- TiNbSb (I4mm): vdW-DF3-opt1 density of states N(E) averaged over approximately EF ± 0.2 eV 0.641 states/eV per atom, average Fermi velocity 3.567 10⁵ m/s
- SrCa2Cu9 (R-3m), -3% isotropic strain within the (0001) plane: DFT-r2SCAN lattice parameter a 5.086 Å, lattice parameter c 25.55 Å, density 6.437 g/cm^3, mean nearest-neighbour distance 2.638 Å, smallest first-neighbour distance of calcium 2.978 Å, distance from calcium to the furthest atom in its first coordination sphere 3.628 Å
- TiCuB (P-3m1), -1.5% isotropic strain within the (0001) plane: DFT-PBEsol (remark: doubtful: the average over energy may be far from the value at the Fermi level itself, and can even change the other way) density of states N(E) averaged over approximately EF ± 0.2 eV 0.522 states/eV per atom
- Ru2BiO6 (P-31m), +3% biaxial strain in the (0001) plane, other dimensions held: DFT-r2SCAN strain energy 26.12 meV per atom, average in-plane normal stress (+ tensile, − compressive) 11.02 GPa
- Zr8Ir5RhCo2 (Cm): DFT-PBEsol lattice parameter a 10.56 Å, cell parameter along the b axis 8.752 Å, lattice parameter c 7.940 Å, density 11.41 g/cm^3, mean nearest-neighbour distance 2.610 Å, conventional unit-cell parameter β 130.7 degrees
- AlFe2Si (Fm-3m): PBEsol+SOC density of states N(E) averaged over approximately EF ± 0.2 eV 0.837 states/eV per atom
- Pt7Cu (Fm-3m), uniaxially strained by +2% along [111], zero transverse strain: DFT-r2SCAN density of states N(E) averaged over approximately EF ± 0.2 eV 1.222 states/eV per atom, strain energy 6.636 meV per atom, applied uniaxial stress (σ > 0 for tension) 6.997 GPa
- Ga5Sb2AsTe3 (Pmm2), on the lattice of Ga5Sb2AsSe3: DFT-r2SCAN mean nearest-neighbour distance 2.514 Å, average Te-site bond length (first coordination sphere) 2.602 Å
- BaLi4P2 (R-3m): DFT-PBEsol calculated energy gap 0.62 eV
- CaTiSeO6 (P-31c): DFT-r2SCAN effective mass of electrons 1.13 m₀
- MoNiAg2Al6 (Amm2), at a pressure of 9 GPa: vdW-DF-cx density of states N(E) averaged over approximately EF ± 0.2 eV 0.309 states/eV per atom
- YSiO (R-3m): DFT-PBEsol (remark: doubtful) static dielectric constant ε0 19.0